First-principles data

r2SCAN+D3(BJ) predicts that the (10-11) surface of corundum-type V2O3 in R-3c (6.0 Å film) has a magnetic moment of 0.8 μB per atom.
r2SCAN meta-GGA gives SrCrF4 in I4/mcm a largest spin moment on one atom of 3.245 μB.
r2SCAN meta-GGA predicts that monoclinic InAg4Au (100) in C2/m (4.3 Å film) has a surface energy of 1.0 J/m².
HSEsol predicts that a neutral N vacancy (site 3 of 3) in TaW4N5 in P-6m2 (40-atom cell) has a density of states within about 0.4 eV of the Fermi level of 0.339 states/eV per atom.
DFT (PBEsol) gives tetragonal Al3NiPtRh (110) in P4mm (4.1 Å film) a work function of 5.0 eV.
HSE06 hybrid DFT gives a (001) film of AgCl (about 8 Å thick) a calculated band gap of 2.5 eV.
DFT (PBEsol) predicts that Ca replacing Sc (next to 6 Cl) in rhombohedral NiSc7Cl12 in R-3 (1 in 14) has a net spin moment of the cell of 1 μB and a largest spin moment on one atom of 0.409 μB.
SCAN+rVV10 predicts that a neutral native Sn interstitial in orthorhombic Sn2In2CuAgS8 in Imm2 (28-atom cell, from the pure elements) (remark: doubtful: it includes the strain energy of another functional's geometry) has a formation energy of 1.5 eV.
DFT (PBEsol) gives Ag replacing Pd in B2 PdMn in Pm-3m (1 in 16) a lattice constant a of 3.058 Å, a mean distance from the doped site to its 8 nearest neighbours of 2.683 Å and a change in volume per atom of 0.734 %.
M08-HX gives rhombohedral HgGeO3 in R-3c a calculated band gap of 5.6 eV.
DFT (PBEsol) predicts that Cs2AgPbCl6 in I4/m has a density of states within about 0.4 eV of the Fermi level of 0.166 states/eV per atom.
r2SCAN+SOC predicts that a substitutional Ir impurity in Au (gold) (1 in 27) (remark: doubtful) has a density of states within about 0.4 eV of the Fermi level of 0.301 states/eV per atom.